DFT results

Within r2SCAN+rVV10 with HSE06 band edges, Pm-3m Ni3Si(110) on Pnma Cd2GeAs4(001) (remark: this method failed a lab check: a barrier's change between two metals on one substrate) is found to have a Φ_Bn of 0.63 eV and a Φ_Bp of 0.10 eV.
Within r²SCAN, NaTlN (C2/m) is found to have a luminous transmittance T_lum for a 10 nm thin film of 34 %.
Sr4SnP (P4/mmm) was studied in r²SCAN, where its calculated SOC-corrected band gap equals 0.00 eV.
Within r2SCAN+rVV10, a film of Cu (111) on AlPO4 (10−12) (remark: this method failed a lab check: a work of adhesion's change between two substrates) is found to have a separation work of 0.63 J/m², an adhesion work (no more than twice the surface energy of the metal) of 0.63 J/m² and an equilibrium contact angle of 131 degrees.
Within r²SCAN, Ca2IrPtAl4 (Amm2) is found to have an EFG V_zz (Ir) of 18.6 ×10²¹ V/m², an Ir quadrupolar asymmetry parameter η_Q of 0.17, a magnitude of the Ir quadrupole coupling constant of 368 MHz, a highest ν_NQR(Ir) of 185 MHz, an EFG V_zz (Pt) of 17.7 ×10²¹ V/m² and a Pt quadrupolar asymmetry parameter η_Q of 0.51.
Holes in Sn2Sb2Te5 (P-3m1) was studied in r2SCAN + SOC (remark: The undoped crystal's own electrons and holes change the coefficient by 10 μV/K or more up to 10¹⁸ per cm³ at 300 K, up to 10¹⁹ at 600 K and up to 10²⁰ at 900 K, and the second set's often at heavier doping and lower temperature too. Those values hang on the gap, and on giving electrons and holes the same relaxation time. r2SCAN usually makes a gap too narrow. HSE06 gives these bands a gap of 0.15 eV), where its S at carrier concentration 1e+21 cm⁻³ and T = 300 K equals 36 μV/K.
Within r²SCAN, KH3PO3F (P2_1/c) is found to have a root-mean-square displacement of potassium atoms along a at 298 K of 0.151 Å, a K rms displacement from equilibrium along b, ⟨u_b²⟩^(1/2), at 298 K of 0.164 Å, an rms thermal displacement of K atoms parallel to c at 298 K of 0.167 Å, a root-mean-square displacement of hydrogen atoms along a at 298 K of 0.195 Å, a H rms displacement from equilibrium along b, ⟨u_b²⟩^(1/2), at 298 K of 0.216 Å and an rms thermal displacement of H atoms parallel to c at 298 K of 0.207 Å.
Na6MnBr8 (Fm-3m) was studied in r2SCAN + SOC, where its orbital moment μ_L of Mn for spins parallel to the c axis equals 0.012 μ_B and its m_orb(Mn) for M ∥ a equals 0.012 μ_B.
Within r2SCAN with HSE06 band edges, the Lu self-interstitial (Lu_{i}) in SrLu2O4 (Pnma) (at the chemical potential limit most favorable to the defect) is found to have a defect formation energy at the valence band maximum (q = +2) of -1.12 eV.
Hg2GePo4 (I-4) was studied in r2SCAN+rVV10, where its EFG V_zz (Ge) equals -0.26 ×10²¹ V/m², its magnitude of the Ge quadrupole coupling constant equals 1.25 MHz and its highest ν_NQR(Ge) equals 0.209 MHz.
Within r2SCAN with HSE06 band edges, O vacancy in Zr3O3N2 (Cm) (site 2a at 0.9 0 0.55, in the growth that favours it most) (remark: further charges may be stable) is found to have a defect formation energy at the valence band maximum (q = +1) of -0.55 eV.
Bi2IrO6 (P4_2/mnm) was studied in r²SCAN, where its magnitude of the Ir quadrupole coupling constant equals 344 MHz and its highest ν_NQR(Ir) equals 172 MHz.
LiMn(SO4)(OH) (P2_1/c) (for T = 300 K) was studied in r2SCAN+U, where its median mean free path of heat-carrying phonons equals 21 nm.
Within r²SCAN, Ca2Pt3AuSn4 (P-4m2) is found to have a magnitude of the Au quadrupole coupling constant of 34.3 MHz and a highest ν_NQR(Au) of 17.1 MHz.
BaCaMgSb2 (Cmc21) was studied in HSE06 + SOC, where its intrinsic Seebeck coefficient along the b axis at 900 K equals 7 μV/K.
Within r²SCAN, the 197Au Mössbauer spectrum of Ba6Rh2PdAu (R3) is found to have a QS(Au) of -1.27 mm/s, an EFG V_zz (Au) of -12.0 ×10²¹ V/m² and an Au quadrupolar asymmetry parameter η_Q of 0.00.
Na2AuAs (Cmcm) was studied in r²SCAN, where its EFG V_zz (Au) equals -45.5 ×10²¹ V/m² and its Au quadrupolar asymmetry parameter η_Q equals 0.51.
Within r²SCAN, ScZrAu (Cmcm) is found to have an EFG V_zz (Au) of 10.3 ×10²¹ V/m², an Au quadrupolar asymmetry parameter η_Q of 0.01, a magnitude of the Au quadrupole coupling constant of 137 MHz and a highest ν_NQR(Au) of 68.4 MHz.
Within HSE06 + SOC, the GaN/In0.3125Al0.4375Ga0.25N heterojunction (substrate: ZnO(0001)) (remark: this method failed a lab check: barrier for holes) is found to have a valence band discontinuity ΔE_v (positive if higher in the first layer) of 0.097 eV.
Cr at an interstitial site (Cr_{i}) in 2H-MoS2 (P6_3/mmc) was studied in HSE (remark: further charges may be stable), where its trap level E_t − E_v (2+/+) equals 0.29 eV and its trap depth E_c − E_t (2+/+) equals 1.04 eV.
Within r2SCAN+rVV10, NaAgHgCl4 (Imma) is found to have an EFG V_zz (Hg) of 30.0 ×10²¹ V/m², a Hg quadrupolar asymmetry parameter η_Q of 0.86, a magnitude of the Hg quadrupole coupling constant of 281 MHz and a highest ν_NQR(Hg) of 157 MHz.
NbFe2B4 (Immm) was studied in r2SCAN + SOC, where its magnetic anisotropy constant K equals 0.55 MJ/m³ and its MCA energy equals 0.10 meV per magnetic atom.
The 197Au Mössbauer spectrum of Ca2PdAuN (P4/mmm) was studied in r²SCAN, where its QS(Au) equals -0.61 mm/s, its EFG V_zz (Au) equals -5.74 ×10²¹ V/m² and its Au quadrupolar asymmetry parameter η_Q equals 0.00.
RhIrZn4Ge2 (P-6m2) was studied in r²SCAN, where its EFG V_zz (Ir) equals -5.20 ×10²¹ V/m², its Ir quadrupolar asymmetry parameter η_Q equals 0.00, its magnitude of the Ir quadrupole coupling constant equals 103 MHz and its highest ν_NQR(Ir) equals 51.3 MHz.